Simulation summary

* Hf(NMe2)4/GaP(110), bare surface, adsorbed as the whole molecule, 0.80 per square nanometre: HSE06-D3//r2SCAN+rVV10 (remark: the same calculation in r2SCAN+rVV10 missed its lab check) adsorption energy (negative if bound) -2.67 eV
* reaction Co(CH3C(O)CC(CH3)O)(acac)2* → Co(acac)2* + CH3C(O)CC(CH3)O* on Co/Si-terminated CoSi2(110), acac: acetylacetonate: optB88-vdW//rev-vdW-DF2 (remark: the same calculation in rev-vdW-DF2 missed its lab check; the barrier may be too low, as DFT didn't follow the whole path; the saddle is mainly another motion than the bond's breaking) activation barrier from the adsorbed reactant 0.14 eV
* amorphous InGaZnO4 (cooled at 3 K/ps), O atom (bonded to 2 Ga and 2 Zn; to 1 Ga and 2 Zn without the defect; 3.17 Å from the defect) at an O vacancy holding one H (charge -1; as H on metal; the missing O was bonded to 2 In and 2 Zn; nearest metals In at 1.7 Å, Zn at 1.9 Å, In at 2.1 Å, Zn at 2.4 Å and Ga at 3.4 Å): r2SCAN meta-GGA (remark: such values missed their lab check; a learned potential made the glass; it may ionize in a larger cell; metals trap two of the electrons, and in HSE06 such forms are almost never as stable as charge +1) quadrupole coupling C_Q of ¹⁷O 1.95 MHz, field-gradient asymmetry η 0.57
* Al3O3N glass, one triplet O2 molecule, min.-energy site, 1 cell, d(center–nearest atom) = 2.15 Å in pristine glass, min. contact d(O···Al) = 1.95 Å: r2SCAN on r2SCAN+rVV10 geometries (remark: not checked against measurements; a learned potential made the glass; bonds of the glass change; the search can miss sites where the gas takes an electron or reacts; the gas is partly an ion, which semilocal DFT favours; some of the gas's spin passes to the glass) solution energy (from the free gas, negative if bound) 1.31 eV
* (111) face of TiN with a full O adlayer, one-third H-capped, occupying the positions of the missing next N layer, surface O atom (bonded to 3 Ti; 0.1 Å below the adsorbate-free surface's top heavy atom) beside reacted CF2 (turned into CHF2 (with H from the slab, on O)), 1.08 nm⁻² coverage: PBEsol ΔSCF on r2SCAN+rVV10 geometries (remark: its lab check passed, but had no case like this; an idealized termination; other products may be lower) core-level O 1s binding energy (from the Fermi level, calibrated to one measured line) 530.23 eV
* bare tetragonal SrTiO3(001), SrO-ended, ordered monolayer of the phosphonic acid C10H6F17O3P (R-PO(OH)2 → RPO3H* + H*, R = 1H,1H,2H,2H-perfluorodecyl, H* on a surface anion): BEEF-vdW on rev-vdW-DF2 geometries (remark: this kind of calculation missed its lab check; at one density or more, protons moved, so the layer isn't quite the equation's product; at one density or more, includes a rearrangement of the surface) packing density with the lowest energy per molecule (out of 1.65, 2.2 and 3.3) 2.20 molecules/nm²
* a-InGaZnO (In:Ga:Zn = 2:3:1), In atom (bonded to 5 O; to 6 O without the defect; 2.48 Å from the defect) at an O vacancy (charge 0; the missing O was bonded to 2 In and 2 Ga; nearest metals Ga at 1.6 Å, In at 1.8 Å, In at 2.5 Å, Ga at 2.8 Å and Zn at 2.9 Å): HSE06 on r2SCAN geometries (remark: such values missed their lab check, which had only other elements; a learned potential made the glass) quadrupole coupling C_Q of ¹¹⁵In 274 MHz
* WO3 glass, reaction W-O + NH3 → W-NH2 + H-O of one molecule with one W-O bond, single 1.94 Å bond picked for low TS energy, attacked W 5-fold coordinated by O, leaving O 2-fold coordinated by W, bond angle at that O 105°: PBE0-D3(BJ) on r2SCAN+rVV10 geometries (remark: barely checked against measurements; a learned potential made the glass; other bonds change too; its cells are open ones, with large voids; probably about 0.2 eV too low, to judge by coupled cluster on molecules; the search is unsure in glasses with a metal) activation barrier (from the molecule's lowest state beside the bond) 0.90 eV
* gas-phase oxidative addition Ru(CH3)Cp(CO) + CH4 → RuH(CH3)2Cp(CO): ωB97X-D3(BJ) transition-state entropy at 298 K and 1 bar (relative to the separated reactants, singlet path, step 2 of 2) -157.4 J/(mol K), zero-point contribution to the transition-state enthalpy (relative to the separated reactants, singlet path, step 2 of 2) 5.6 kJ/mol
* unpassivated InAs(110) surface, reaction MeOH → OMe* + H* (dissociative adsorption), 1.57 nm² surface cell: transition-state theory on RPBE//r2SCAN+rVV10 (remark: r2SCAN+rVV10 missed its lab check on barriers) log10 of the rate of crossing the barrier in s⁻¹ (from the gas at 1 Torr, per free site, 100 °C) -12.0, log10 of the rate of crossing the barrier in s⁻¹ (from the gas at 1 Torr, per free site, 200 °C) -9.1, log10 of the rate of crossing the barrier in s⁻¹ (from the gas at 1 Torr, per free site, 300 °C) -7.1, log10 of the rate of crossing the barrier in s⁻¹ (from the gas at 1 Torr, per free site, 400 °C) -5.7, log10 of the rate constant of crossing the barrier in s⁻¹ (from the adsorbed state, 100 °C) -4.7, log10 of the rate constant of crossing the barrier in s⁻¹ (from the adsorbed state, 200 °C) -1.1
* α-cristobalite SiO2(101) with 4.9 Q3 silanols (single Si-OH) per nm², reaction O-V(NMe2)3* + H2O + H2O → O-V(NMe2)2(OH)* + HNMe2 + H2O (co-reactant's ligand exchange; following O-H* + V(NMe2)4 → O-V(NMe2)3* + HNMe2; the grafted V is bonded to one O of the surface), 1.63 nm² surface cell: r2SCAN+rVV10 (remark: the reference surface isn't in its lowest form; the reference surface relaxed to a lower form) length of the new V-O bond in the product 1.80 Å
* N out-diffusion at the Nb(110) surface, absorbed N (up to 2.15 Å deep) to adsorbed, each in its lowest-energy site, 1.6 atoms/nm²: BEEF-vdW + harmonic transition-state theory on rescaled rev-vdW-DF2 geometries and vibrations (remark: the same calculation in rev-vdW-DF2 missed its lab check) log10 of the rate constant in s⁻¹ (200 °C) 5.4, log10 of the rate constant in s⁻¹ (300 °C) 6.8, log10 of the rate constant in s⁻¹ (400 °C) 7.7
* amorphous In-Ga oxide (In:Ga = 2:1), Ga atom (bonded to 5 O; 3.47 Å from the defect) at an O vacancy holding two H (charge +2; as one H on metal and a hydroxyl; the missing O was bonded to 2 In and 2 Ga; nearest metals Ga at 1.9 Å, In at 2.2 Å, In at 2.3 Å, Ga at 3.3 Å and Ga at 3.5 Å): r2SCAN meta-GGA (remark: not checked against measurements; a learned potential made the glass; without the cell's charged background, about 0.2 eV higher per unit of positive charge; with the core hole its sign may differ) initial-state Ga 1s binding-energy shift (relative to its element's mean in the defect-free film) 0.04 eV, initial-state Ga 1s binding-energy shift (relative to the same atom without the defect) 0.04 eV
* gas-phase dissociation Te(NEt2)(OH)⁺ → Te(OH)⁺ + NEt2: ωB97M-V//ωB97X-D3(BJ) (remark: not checked against measurements; the ion is at best metastable) dissociation energy at 0 K 3.18 eV
* amorphous oxide of Ga and Zn in the atomic ratio 1:5, O atom (bonded to 1 Ga and 2 Zn; 2.88 Å from the defect) at interstitial H (charge -1; as H on metal; nearest metals Zn at 1.6 Å, Zn at 1.7 Å, Zn at 3.1 Å, Zn at 3.5 Å and Ga at 3.5 Å): LAK on r2SCAN geometries (remark: such values missed their lab check; a learned potential made the glass; usually not the lowest form at this charge; includes a lasting rearrangement of the glass) quadrupole coupling C_Q of ¹⁷O 5.20 MHz
* amorphous In-Zn oxide (In:Zn = 1:5), O atom (bonded to 4 Zn; 3.63 Å from the defect) at an O vacancy (charge 0; the missing O was bonded to 4 Zn; nearest metals Zn at 1.7 Å, Zn at 1.8 Å, Zn at 1.9 Å, Zn at 2.1 Å and Zn at 3.2 Å): r2SCAN meta-GGA (remark: not checked against measurements; a learned potential made the glass; it may ionize in a larger cell; with the core hole its sign may differ) initial-state O 1s binding-energy shift (relative to its element's mean in the defect-free film) -0.03 eV, initial-state O 1s binding-energy shift (relative to the same atom without the defect) -0.04 eV